{"compound": "Ca5CdO6", "space_group": "Cm", "method": "PBE+D3(BJ)", "computed lowest direct band-gap energy E_dir [eV]": 2.506}